{"formula": "W₂Mo", "sg": "Fmmm, orthorhombic", "case": "under uniaxial strain of +0.75% in the [010] direction", "xc": "PBEsol", "volume per atom [A^3/atom]": 16}
{"formula": "Hf4S5SeTe2", "sg": "P3m1", "xc": "rev-vdW-DF2", "volume per atom [A^3/atom]": 24}
{"formula": "BaAg2SnS4", "sg": "I222", "case": "+0.5% biaxial strain in the (001) plane", "xc": "r2SCAN", "directional harmonic mean hole mass ⟨1/m_h*⟩⁻¹ [mₑ]": 0.466}
{"formula": "rhombohedral tungsten disulfide", "case": "+2% biaxial strain parallel to (101̄0)", "xc": "GFN1-xTB (tight binding)", "E_strain [meV per atom]": 5.790, "⟨σ_∥⟩ (tension positive) [GPa]": 2.580}
{"formula": "TiSnPTe₂", "case": "freestanding sheet", "xc": "PBE", "D(E) averaged from about 0.2 eV below to about 0.2 eV above E_F [states/eV per atom]": 0.493}
{"formula": "CdPTe3", "sg": "R-3", "xc": "rev-vdW-DF2", "directional harmonic mean hole mass ⟨1/m_h*⟩⁻¹ [mₑ]": 0.366}
{"formula": "La₂Ru₃Fe₃Si₄", "sg": "P2/m, monoclinic", "xc": "r2SCAN+rVV10", "remark": "doubtful: it includes the strain energy of another functional's geometry", "formation enthalpy [eV atom⁻¹]": -0.5}
{"formula": "NbGe₃", "sg": "Pm3̄n, cubic", "xc": "PBE+SOC", "D(E) averaged from about 0.2 eV below to about 0.2 eV above E_F [states/eV per atom]": 1.104}
{"formula": "Ni₈CN", "sg": "P4/mmm, tetragonal", "case": "FM spin arrangement", "xc": "PBE", "formation enthalpy [eV atom⁻¹]": 0.1}
{"formula": "L12 Cu₃Ag", "case": "+2% equibiaxial strain in (001), other strain components zero", "xc": "EAM (force field)", "remark": "without LO-TO splitting", "ω_max(Γ) [cm⁻¹]": 215}
{"formula": "InGa3N4", "sg": "P3m1", "case": "-0.8% uniaxial strain along [0001]", "xc": "MACE-MPA-0 (machine-learned potential)", "volume per atom [A^3/atom]": 13}
{"formula": "InGa2AlO6", "sg": "Cm", "xc": "MACE-MPA-0 (machine-learned potential)", "volume per atom [A^3/atom]": 11}